Calculated properties

When an ordered monolayer of the carboxylic acid C11H5F17O2 (R-COOH → RCOO* + H*, R = 1H,1H,2H,2H-perfluorodecyl, H* on a surface anion) on HfO2(-111) (monoclinic, clean surface) is calculated with BEEF-vdW on rev-vdW-DF2 geometries (remark: this kind of calculation missed its lab check), the packing density with the lowest energy per molecule (out of 2.29 and 3.44) is 2.29 molecules/nm².
We ran optB88-vdW on rev-vdW-DF2 geometries on an ordered monolayer of the phosphonic acid C11H25O3P (R-PO(OH)2 → RPO3H* + ½ H2, R = undecyl) on bare (100)-oriented copper surface (remark: this kind of calculation missed its lab check; at one density or more, a proton has passed between the heads, so the equation gives their average form) and found that its packing density with the lowest energy per molecule (out of 3.94, 4.51 and 5.26) is 4.51 molecules/nm².
When an ordered monolayer of the phosphonic acid C12H24F3O3P (R-PO(OH)2 → RPO3H* + ½ H2, R = 12,12,12-trifluorododecyl) on bare W(110) is calculated with r2SCAN+rVV10 on rev-vdW-DF2 geometries (remark: this kind of calculation missed its lab check), the packing density with the lowest energy per molecule (out of 3.54, 4.04 and 4.72) is 4.72 molecules/nm².
We ran rev-vdW-DF2 on an ordered monolayer of the carboxylic acid C5H10O2 (R-COOH → RCOO* + ½ H2, R = butyl) on bare (0001)-oriented ruthenium surface (remark: this kind of calculation missed its lab check) and found that its packing density with the lowest energy per molecule (out of 3.97, 4.54 and 5.29) is 4.54 molecules/nm².
We ran optB88-vdW on rev-vdW-DF2 geometries on an ordered monolayer of the thiol C6H6S (R-SH → RS* + H*, R = phenyl, H* on a surface anion) on bare α-Al2O3(0001) (remark: this kind of calculation missed its lab check) and found that its packing density with the lowest energy per molecule (out of 2.56, 3.41 and 5.11) is 2.56 molecules/nm².
When an ordered monolayer of the phosphonic acid C11H25O4P (R-PO(OH)2 → RPO3H* + H*, R = 11-hydroxyundecyl, H* on a surface anion) on pristine anatase TiO2(101) is calculated with optB88-vdW on rev-vdW-DF2 geometries (remark: this kind of calculation missed its lab check; at one density or more, protons moved, so the layer isn't quite the equation's product), the packing density with the lowest energy per molecule (out of 2.58, 3.45 and 5.17) is 2.58 molecules/nm².
We ran BEEF-vdW on rev-vdW-DF2 geometries on an ordered monolayer of the carboxylic acid C9H18O2 (R-COOH → RCOO* + ½ H2, R = octyl) on bare (0001)-oriented cobalt surface (remark: this kind of calculation missed its lab check) and found that its packing density with the lowest energy per molecule (out of 3.81, 4.76 and 5.44) is 3.81 molecules/nm².
We ran rev-vdW-DF2 on an ordered monolayer of the phosphonic acid C6H7O3P (R-PO(OH)2 → RPO3H* + H*, R = phenyl, H* on a surface anion) on bare monoclinic ZrO2(-111) (remark: this kind of calculation missed its lab check; at one density or more, protons moved, so the layer isn't quite the equation's product) and found that its packing density with the lowest energy per molecule (out of 2.25 and 4.51) is 2.25 molecules/nm².
When an ordered monolayer of the carboxylic acid C12H24O3 (R-COOH → RCOO* + H*, R = 11-hydroxyundecyl, H* on a surface anion) on bare monoclinic WO3(001) is calculated with BEEF-vdW on rev-vdW-DF2 geometries (remark: this kind of calculation missed its lab check; at one density or more, protons moved, so the layer isn't quite the equation's product), the packing density with the lowest energy per molecule (out of 1.84 and 3.69) is 3.69 molecules/nm².
When an ordered monolayer of the amine C4H11N (R-NH2 → RNH2*, R = butyl) on bare (110)-oriented molybdenum surface is calculated with BEEF-vdW on rev-vdW-DF2 geometries (remark: this kind of calculation missed its lab check), the packing density with the lowest energy per molecule (out of 3.58, 4.09 and 4.77) is 3.58 molecules/nm².
When an ordered monolayer of the amine C12H27N (R-NH2 → RNH2*, R = dodecyl) on bare Cu2O(111) is calculated with BEEF-vdW on rev-vdW-DF2 geometries (remark: this kind of calculation missed its lab check; a non-stoichiometric surface may be more stable; at one density or more, not every molecule is bonded to the surface; at one density or more, includes a rearrangement of the surface), the packing density with the lowest energy per molecule (out of 3.23 and 4.84) is 3.23 molecules/nm².
We ran optB88-vdW on rev-vdW-DF2 geometries on an ordered monolayer of the silanetriol C11H27NO3Si (O-H* + R-Si(OH)3 → O-Si(OH)2R* + H2O, R = 11-aminoundecyl) on (101) face of α-cristobalite (SiO2) bearing 4.9 single silanol groups per square nanometre (remark: this kind of calculation missed its lab check; the silanes aren't cross-linked) and found that its packing density with the lowest energy per molecule (out of 2.45 and 4.9) is 2.45 molecules/nm².
When an ordered monolayer of the carboxylic acid C13H26O2 (R-COOH → RCOO* + ½ H2, R = dodecyl) on clean TiN(100) surface is calculated with r2SCAN+rVV10 on rev-vdW-DF2 geometries (remark: this kind of calculation missed its lab check), the packing density with the lowest energy per molecule (out of 3.2, 3.74 and 4.48) is 4.48 molecules/nm².